Mg2Hg3Zn3S8 (P3m1), +2% biaxial strain in the (0001) plane
functional: WC
computed smallest direct gap: 0.401 eV

Ba3Hf2SnO9 (P-3m1, trigonal)
functional: GGA-PBEsol
formation energy: -3.1 eV/atom

NaCa (P4/mmm, tetragonal)
functional: GGA-PBE
density of states within about 0.2 eV of the Fermi level: 0.750 states/eV per atom

LiBaP (P-6m2, hexagonal)
functional: GGA-PBE
formation energy: -0.9 eV/atom